Formula; Symmetry; Case; Method; Remark; Result
inverse spinel SnZn₂O₄; P4₁22, no. 91; Mg-for-Sn substitution, under the most favourable growth conditions for the dopant, Δμ_Mg = -4.95 eV and Δμ_Sn = -3.41 eV relative to the elemental phases; r2SCAN with HSE06 band edges; "the defect may not keep this charge in a larger cell; not checked against measurements"; formation energy at the VBM for charge state +2 3.57 eV
rhombohedral LaAlO3; R-3c; Sr on La's site, in the growth that favours it most, with chemical potentials relative to the elements of -4.93 eV for Sr and -7.76 eV for La; r2SCAN with HSE06 band edges + a polaron self-interaction correction; not checked against measurements; formation energy at the VBM for charge state 0 1.13 eV
WO₃; P2₁/c, no. 14; Cd-for-W substitution, Δμ_Cd = 0 eV, Δμ_W = 0 eV, relative to the elemental phases; r2SCAN with HSE06 band edges; not checked against measurements; "formation energy at the VBM for charge state +4 6.34 eV; formation energy at the VBM for charge state +3 6.84 eV; formation energy at the VBM for charge state +2 7.68 eV; formation energy at the VBM for charge state +1 8.93 eV; formation energy at the VBM for charge state 0 10.27 eV; formation energy at the VBM for charge state -1 12.35 eV"
GaAl3P4; P-43m; F on P's site, an ordered alloy, in the growth that favours it most, with chemical potentials relative to the elements of -5.02 eV for F and -1.05 eV for P; r2SCAN with HSE06 band edges; not checked against measurements; "formation energy at the VBM for charge state +2 0.70 eV; formation energy at the VBM for charge state +1 1.87 eV; formation energy at the VBM for charge state 0 2.85 eV; formation energy at the VBM for charge state -1 5.22 eV; formation energy at the VBM for charge state -2 7.52 eV; E_form (EF at midgap) 2.85 eV"
ordered GeSe₀.₇₅S₀.₂₅; P1̄, no. 2; As-for-Ge substitution, ordered alloy, 2i site coordinated by 1 S and 2 Se, average bond length 2.53 Å, elemental reservoirs; HSE06; not checked against measurements; formation energy at the VBM for charge state +1 0.15 eV
ordered Mg₀.₁₂₅Zn₀.₈₇₅Se; F4̄3m, no. 216; P-for-Mg substitution, ordered alloy, at the chemical-potential limit that minimizes the defect formation energy, μ_P = 0 eV and μ_Mg = -2.59 eV referenced to the elements; r2SCAN with HSE06 band edges; "an unsure finite-size correction; not checked against measurements"; formation energy at the VBM for charge state +3 0.03 eV
zincblende InP; -; Cr-for-In substitution, under the most favourable growth conditions for the dopant, Δμ_Cr = -0.47 eV and Δμ_In = 0 eV relative to the elemental phases; r2SCAN+rVV10 with HSE06 band edges; not checked against measurements; "formation energy at the VBM for charge state +1 1.20 eV; formation energy at the VBM for charge state 0 1.70 eV; formation energy at the VBM for charge state -1 2.73 eV; formation energy at the VBM for charge state -2 4.57 eV; E_form (EF at midgap) 1.70 eV"
zircon (ZrSiO₄); -; Co interstitial defect, Δμi = 0 for all elements, relative to the elemental phases; HSE06; "a lower state may be missing; a hybrid suits this metal reservoir poorly; not checked against measurements"; "formation energy at the VBM for charge state -1 10.17 eV; formation energy at the VBM for charge state -2 16.27 eV; formation energy at the VBM for charge state -3 22.72 eV"
ordered AlSb₀.₇₅As₀.₂₅; P4̄3m, no. 215; F interstitial defect, ordered alloy, at the chemical-potential limit that minimizes the defect formation energy, μ_F = -5.06 eV referenced to the element; r2SCAN+rVV10 with HSE06 band edges; "a lower state may be missing; not checked against measurements"; "formation energy at the VBM for charge state +1 1.99 eV; formation energy at the VBM for charge state -1 2.37 eV; E_form (EF at midgap) 1.66 eV"
B₄C; Cm, no. 8; Ag interstitial defect, optimal growth conditions for doping, Ag at 0 eV on a chemical-potential scale where the pure element is 0; r2SCAN with HSE06 band edges; "a lower state may be missing; an unsure finite-size correction; not checked against measurements"; formation energy at the VBM for charge state +3 6.32 eV
ordered In₀.₂₅Al₀.₇₅As; P4̄3m, no. 215; Cd-for-Al substitution, ordered alloy, at the chemical-potential limit that minimizes the defect formation energy, μ_Cd = -0.23 eV and μ_Al = -1.15 eV referenced to the elements; r2SCAN with HSE06 band edges; not checked against measurements; "formation energy at the VBM for charge state 0 1.01 eV; formation energy at the VBM for charge state -1 1.20 eV; E_form (EF at midgap) 0.12 eV"
MgZn3Se4; P-43m; Co on Zn's site, an ordered alloy, in the growth that favours it most, with chemical potentials relative to the elements of 0 eV for Co and -1.05 eV for Zn; r2SCAN with HSE06 band edges; not checked against measurements; "formation energy at the VBM for charge state 0 0.10 eV; formation energy at the VBM for charge state -1 2.57 eV; E_form (EF at midgap) 0.10 eV"
luzonite Ga₀.₇₅Al₀.₂₅As; P4̄3m, no. 215; N interstitial defect, ordered alloy, at the chemical-potential limit that minimizes the defect formation energy, μ_N = -2.01 eV referenced to the element; r2SCAN with HSE06 band edges; "a lower state may be missing; not checked against measurements"; "formation energy at the VBM for charge state +1 4.24 eV; formation energy at the VBM for charge state 0 4.31 eV; formation energy at the VBM for charge state -1 5.09 eV; formation energy at the VBM for charge state -3 8.95 eV; E_form (EF at midgap) 4.25 eV"
ordered Hf₀.₅Zr₀.₅O₂; P1̄, no. 2; Pt interstitial defect, ordered alloy, at the chemical-potential limit that minimizes the defect formation energy, μ_Pt = 0 eV referenced to the element; r2SCAN with HSE06 band edges; "a lower state may be missing; an unsure finite-size correction; not checked against measurements"; "formation energy at the VBM for charge state +4 -3.13 eV; formation energy at the VBM for charge state +3 -2.15 eV"
ordered In₀.₅Al₀.₅P; P4̄m2, no. 115; Ag-for-In substitution, under the most favourable growth conditions for the dopant, Δμ_Ag = 0 eV and Δμ_In = -0.68 eV relative to the elemental phases; r2SCAN with HSE06 band edges; not checked against measurements; "formation energy at the VBM for charge state 0 2.05 eV; formation energy at the VBM for charge state -2 3.82 eV"
B-Nb₂O₅; C2/c, no. 15; K-for-Nb substitution, under the most favourable growth conditions for the dopant, Δμ_K = -3.55 eV and Δμ_Nb = -7.36 eV relative to the elemental phases; r2SCAN with HSE06 band edges; "not converged with the cell's size; not checked against measurements"; "formation energy at the VBM for charge state +4 0.87 eV; formation energy at the VBM for charge state +3 2.16 eV; formation energy at the VBM for charge state +2 3.91 eV; formation energy at the VBM for charge state +1 5.39 eV; formation energy at the VBM for charge state 0 6.63 eV; formation energy at the VBM for charge state -1 8.28 eV"